Calculated properties

## Cu(111) (bare) vs. AlN(0001) (top Al atoms: 75% NH2, 25% NH3), initial uptake of bis(cyclopentadienyl)dimethylhafnium with no inhibitor, under 10 Pa of precursor
transition-state theory on optB88-vdW//r2SCAN+rVV10 (no better than guessing on published processes) results
remark: r2SCAN+rVV10 missed its lab check on sticking probabilities; first steps on ideal surfaces, not a film's selectivity; the limits are for a further step that takes 1 s or no time; this approach missed its lab check on selectivity; uptake on AlN is rough; uptake on Cu(111) may be too high
lower limit of log10 of the uptake rate on Cu(111) over that on AlN (150 °C): 13.9
lower limit of log10 of the uptake rate on Cu(111) over that on AlN (250 °C): 11.4
lower limit of log10 of the uptake rate on Cu(111) over that on AlN (350 °C): 9.7
upper limit of log10 of the uptake rate on Cu(111) over that on AlN (150 °C): 17.8
upper limit of log10 of the uptake rate on Cu(111) over that on AlN (250 °C): 14.3
upper limit of log10 of the uptake rate on Cu(111) over that on AlN (350 °C): 11.9